Calculated properties

We ran r²SCAN+D3(BJ) on Al$_2$Ga$_2$Sr (Imm2, orthorhombic) (remark: doubtful: it includes the strain energy of another functional's geometry) and found that its formation energy is -0.4 eV/atom.
When TiPbSr$_2$O$_6$ (Amm2, orthorhombic) is calculated with SevenNet-l3i5 (machine-learned potential), the formation energy is -2.4 eV/atom.
We ran DFT (PBEsol) on TiSiO4 (C2) and found that its formation energy is -3.0 eV/atom.
When Co3Pt3Cu2 (R3m) is calculated with DFT (PBE), the formation energy is 0.0 eV/atom.
When WMoSe3Te (P3m1) is calculated with DFT (PBE) (remark: doubtful: it includes the strain energy of another functional's geometry), the formation energy is -0.5 eV/atom.
We ran PW91 on AlGa$_2$NP$_2$ (Imm2, orthorhombic) and found that its formation energy is -0.5 eV/atom.
We ran DFT (r2SCAN) on CrNbHfN$_3$ (P3m1, trigonal) (remark: doubtful: it includes the strain energy of another functional's geometry) and found that its formation energy is -1.3 eV/atom.
As measured, LaAlO3 (perovskite, R-3c) has a formation enthalpy of -1801.6 kJ/mol (298 K). When LaAlO$_3$ (lanthanum aluminium oxide) (Imma, orthorhombic) is calculated with MACE-MPA-0+D3(BJ) (machine-learned potential), the formation energy is -3.6 eV/atom.
In the lab, Fe2O3(H2O) (phase not stated) shows a formation enthalpy of -267.2 kcal/mol (298 K). We ran r²SCAN+rVV10 on HFeO$_2$ (C2/c, monoclinic) (remark: doubtful: it includes the strain energy of another functional's geometry) and found that its formation energy is -1.4 eV/atom.
We ran DFT-LDA on ordered Mg$_{0.5}$Cd$_{0.5}$Cl$_2$ (P2/m, monoclinic) (remark: doubtful: it includes the strain energy of another functional's geometry) and found that its formation energy is -1.7 eV/atom.
When AlGa$_5$N$_6$ (Cm, monoclinic) is calculated with DFT (PBE) (remark: doubtful: it includes the strain energy of another functional's geometry), the formation energy is -0.7 eV/atom.
We ran LAK on Al$_2$Ga$_2$N$_3$P (P3m1, trigonal) (remark: doubtful: it includes the strain energy of another functional's geometry) and found that its formation energy is -0.8 eV/atom.
Experiment gives MgSiO3 (I) a formation enthalpy of -1548.9 kJ/mol (298.15 K, HF solution calorimetry). When MgSiO3 (C2/m) is calculated with MACE-MPA-0 (machine-learned potential), the formation energy is -2.7 eV/atom.
We ran PET-OMat-S (machine-learned potential) on WTaV$_2$C$_4$ (C2/m, monoclinic) and found that its formation energy is -0.3 eV/atom.
When Hf$_2$SrBaO$_6$ (Fm-3m, cubic) is calculated with DFT (PBE), the formation energy is -3.3 eV/atom.
When Ag$_7$LiO$_4$ (R-3m, rhombohedral) is calculated with DFT (PBE) (remark: doubtful: it includes the strain energy of another functional's geometry), the formation energy is -0.3 eV/atom.